First-principles data

originally adsorbate-free β-Si3N4(10-10) following uptake of 13.6 Cl atoms nm⁻², reaction 1/2 Cl2(g) → Cl(surface), 1.32 nm² cell by r2SCAN+rVV10 (remark: not checked against measurements; a rebuilt layer, which a real surface needn't reach) -> mean reaction energy between zero coverage and this coverage -0.98 eV, ΔEr averaged over the coverage interval starting at 9.1 nm⁻² and ending at this coverage 0.50 eV
dissociation of SiHCl⁻ into SiCl and H⁻ in the gas phase by ωB97M-V//ωB97X-D3(BJ) (remark: not checked against measurements) -> dissociation energy at 0 K 3.42 eV